Simulation summary

At the r2SCAN meta-GGA level, In3Ir3NbTa2 (No. 38) shows a volume of 17.2 A^3/atom.
At the GW (G0W0@r2SCAN) level, MoF6 (Pnma) (+0.75% uniaxial strain along [001]) shows a calculated E_g of 7.62 eV.
At the WC level, In2Zn3Se6 (No. 146) (+2.25% uniaxial strain along [11-20]) shows an effective mass of electrons of 0.10 m₀.
According to HSE06+D3(BJ), In2Ga4SeS5 (Cm) (+5.4% shear strain between [010] and [100]) has a calculated E_g of 1.95 eV.
According to GGA-PBEsol, Sn3Zn2CdS3Se3 (Cm) has a hole eff. mass (directional harmonic avg.) of 0.464 m₀.
At the HSEsol level, TiSr3SiO7 (No. 107) shows a volume of 11.7 A^3/atom.
At the MACE-MPA-0+D3(BJ) (machine-learned potential) level, SrLu2HfO6 (R-3) shows a bulk modulus K of 126 GPa.
According to HSE06 hybrid DFT, Sn2InCu4Sb (No. 25) has a formation enthalpy of 0.03 eV/atom.